Simulation summary

Task: estimate the r2SCAN on r2SCAN+rVV10 geometries result for a surface Mo atom (bonded to 10 Mo, and to Br of the adsorbate; level with the adsorbate-free surface's top heavy atom; one of 6 alike) beside reacted Br2 (split into 2 × Br (on Mo)) on bare Mo(110) (coverage 0.89 per nm²) (remark: other products may be lower).
Answer: ground-state partial charge on Mo from Bader analysis 0.09 e and Mo Bader charge (core-hole state, incl. hole charge) -0.34 e